Computed values

PbMgO₃ (#148), (0001) surface, against: InP
functional: band alignment (HSE06, as a correction to r²SCAN)
remark: about 0.5 eV less on a face of like energy
conduction-band discontinuity ΔEC with respect to InP (HSE06 hybrid functional): -0.43 eV
limiting band-offset barrier for carriers from InP at the most stable face (HSE06): -0.43 eV

TaBO4 (I41/amd), (100) surface, against: InP
functional: band alignment (HSE06, as a correction to r²SCAN)
conduction-band discontinuity ΔEC with respect to InP (HSE06 hybrid functional): 0.46 eV
hole barrier height Φh from InP (HSE06): 3.44 eV
minimum band offset relative to InP (HSE06): 0.46 eV

silver bismuth tungstate (#12), (110) surface
functional: band alignment (HSE06, as a correction to r²SCAN)
remark: about 1.0 eV more on a face of like energy
conduction-band discontinuity ΔEC with respect to InP (HSE06 hybrid functional): 0.81 eV

orthorhombic yttrium manganate, (100) surface
functional: band alignment (HSE06, as a correction to r²SCAN)
conduction-band discontinuity ΔEC with respect to InP (HSE06 hybrid functional): 1.21 eV
hole barrier height Φh from InP (HSE06): 0.16 eV
limiting band-offset barrier for carriers from InP at the most stable face (HSE06): 0.16 eV

zircon-type ScVO4 (I41/amd), (110) surface, against: InP
functional: band alignment (HSE06, as a correction to r²SCAN+rVV10)
conduction-band discontinuity ΔEC with respect to InP (HSE06 hybrid functional): -0.63 eV
hole barrier height Φh from InP (HSE06): 3.38 eV
minimum band offset relative to InP (HSE06): -0.63 eV

CaLaCrMoO₆ (#7), (010) surface
functional: band alignment (HSE06, as a correction to r²SCAN)
conduction-band discontinuity ΔEC with respect to InP (HSE06 hybrid functional): 1.02 eV
hole barrier height Φh from InP (HSE06): -0.88 eV
limiting band-offset barrier for carriers from InP at the most stable face (HSE06): -0.88 eV

hafnium(IV) oxide (#29), (210) surface
functional: band alignment (HSE06, as a correction to r²SCAN)
remark: about 0.8 eV less on a face of like energy
conduction-band discontinuity ΔEC with respect to InP (HSE06 hybrid functional): 2.56 eV

Li2NbOF5 (Cm), (10-1) surface, against: InP
functional: band alignment (HSE06, as a correction to r²SCAN+rVV10)
conduction-band discontinuity ΔEC with respect to InP (HSE06 hybrid functional): -0.09 eV
hole barrier height Φh from InP (HSE06): 4.77 eV
minimum band offset relative to InP (HSE06): -0.09 eV